Sn₃Fe₁₃ in Pm3̄m was studied in GGA-PBEsol, where its density of states within about 0.4 eV of the Fermi level equals 0.888 states/eV per atom, its spin polarisation near the Fermi level equals -25.23 % and its largest spin moment on one atom equals 2.625 μB.
Vanadium at the Ga position (site 2 of 2) in γ-gallium selenide in R3m (doped with 12.5% vanadium) was studied in PBEsol+DMFT, where its largest lasting moment of a d shell in the paramagnet equals 2.214 μB and its largest instantaneous moment of a d shell equals 2.527 μB.
The Cd_In defect in InCr₂Se₄ in I4₁/amd (substitution level 1/4) was studied in GGA-PBEsol, where its density of states within about 0.4 eV of the Fermi level equals 0.325 states/eV per atom, its spin polarisation near the Fermi level equals 32.56 %, its net spin moment of the cell equals 25.39 μB and its largest spin moment on one atom equals 3.049 μB.
Within r²SCAN, YCr2CoC in P4/mmm (remark: doubtful: the cell isn't fully relaxed) is found to have a volume of 13 Å³/atom.